- bare (0001)-oriented ruthenium surface, C atom (bonded to H, 2 C and Ru, and to Ru of the surface; one of 2 alike) of intact adsorbed (benzene)(1,3-cyclohexadiene)ruthenium, coverage 0.99 × 10¹⁴ cm⁻²: RPBE ΔSCF on r²SCAN+rVV10 geometries (remark: its lab check passed, but had no case like this; partly dissociated, with a bond stretched by over 18%; at best metastable, as a reacted form is lower) carbon 1s electron binding energy below the Fermi level after calibration against a single experimental peak 284.31 eV
- biaxially strained H-covered Si(001)-(2×1), ε = +3.0%, reaction C (second layer) + Si (top layer) → C (top layer) + Si (second layer) (direct exchange between the top two layers; the two bonded atoms swap places directly, with no adatom or vacancy to help), surface supercell of 2.51 nm²: r²SCAN+rVV10 difference in zero-point energy between products and reactants (products minus reactants) 0.09 eV
- the aqueous equilibrium [Cu(H2O)6]²⁺ + C2H7NO ⇌ [Cu(C2H7NO)(H2O)4]²⁺ + 2 H2O, ligand, in any protonation state: ethanolamine: PBE0-D3(BJ)/SMD//B3LYP-D4 with 12 explicit outer waters (remark: the same calculation in ωB97M-V/SMD missed its lab check; the method's mean absolute error on like measurements is 2.2 log units) binding constant expressed as log10 K at 25 °C 8.8
- bulk SiGe (F-43m) in which 3.12% of the silicon sites are occupied by boron (impurity density 7.3×10²⁰ cm⁻³), ordered alloy, neutral dopants in a periodic supercell, undoped r2SCAN lattice parameters, without SOC: r²SCAN (remark: not checked against measurements) shift of the valence band maximum on doping, referenced to the host atomic cores 0.072 eV, VBM spectral weight 99 %, proportion of the VBM wavefunction residing on B 1.7 %, ΔE_CBM (doped minus undoped, host cores aligned) 0.059 eV, Bloch character retained by the conduction band edge 100 %, proportion of the CBM wavefunction residing on B 0.8 %
- gaseous MoCl4(OtBu), name: (tert-butoxo)tetrachloromolybdenum: ωB97X-D3(BJ) Mo Hirshfeld charge 0.71 e, lowest Hirshfeld (stockholder) charge at any one chlorine centre -0.23 e, maximum Cl partial atomic charge (Hirshfeld) -0.19 e, Hirshfeld charge q(OtBu) 0.12 e, Hirshfeld spin density on Mo 0.80, lowest Hirshfeld atomic spin density among the Cl atoms 0.05
- MgCp2 adsorbed on θ-TaN(0001), with a full layer of NH in the places of the next N, coverage 1.12 × 10¹⁴ cm⁻², molecular state: r²SCAN+rVV10 (remark: an idealized termination) sum of the net atomic Bader charges over the adsorbate 0.00 e, ΔΦ_ads 0.04 eV
- D513 Ni2Al3(11-20) / 7 atomic planes of N-terminated rock-salt TiN(111) / D513 Ni2Al3(11-20) junction, bottom layer first, near-coincidence cell with 3, 14 and 3 surface unit cells, strain no more than 4.1%, twist angles between neighbouring crystals' close-packed directions θ1 = 17°, θ2 = 17°: LDA + Landauer transport (remark: the same calculation in r2SCAN missed its lab check on sharp joins of pure metals; an idealized interface; its magnetic state is unsure; a lower structure may exist) spin-up areal resistance 11.6 fΩ m², spin-down specific resistance 11.6 fΩ m²
- In-Zn-O in the amorphous phase (In:Zn at. ratio 1:3), O atom (neighbours Zn at 2.00 Å (which has 4 O), Zn at 2.02 Å (4 O), Zn at 2.13 Å (4 O), In at 2.16 Å (5 O)), pristine, quenched model 1, 1 eV broadening, energies calibrated against the measured ZnO peak: r²SCAN with a full core hole (remark: not checked against measurements; a learned potential made the glass) O K-edge XAS peak cross-section (1st of 2 peaks) 0.95 Mb, O K-edge XANES peak height (absolute cross section, 2nd of 2 peaks) 1.09 Mb